As1 Cd2 P3 Si2 (C2) by r2SCAN -> shear modulus 40 GPa, Young's modulus 104 GPa
Ga2 Mo1 Ti3 (P-3m1) by r2SCAN -> mean linear thermal expansion at 300 K in the full quasi-harmonic approximation by r2SCAN 8.6 10⁻⁶/K, share of the positive part of the expansion at 300 K that modes with a negative Grüneisen parameter cancel, by r2SCAN 0.00 %, lowest thermal expansion in any direction at 300 K by r2SCAN 7.8 10⁻⁶/K, highest thermal expansion in any direction at 300 K by r2SCAN 9.3 10⁻⁶/K